crystal, space group, system, functional, result
ZrSnS4, "P-4m2, no. 115", -3% uniaxial strain along [001], PET-MAD-S 1.6+D3(BJ) (machine-learned potential), cell volume per atom 23.1 A^3/atom
HfZrMo2N4, "R3m, no. 160", -, PET-OMat-S (machine-learned potential), bulk modulus B0 263 GPa
Ca2ZrS2Se2, "I4/mmm, no. 139", at 1 GPa, hybrid DFT (HSE06), computed minimum vertical band gap 0.836 eV
blue gold (AuIn2), -, +1.5% biaxial strain in the (110) plane, PET-MAD-S 1.6 (machine-learned potential), E(ε) − E(0) 2.107 meV per atom; average of the two in-plane principal stresses (tension taken as positive) 0.953 GPa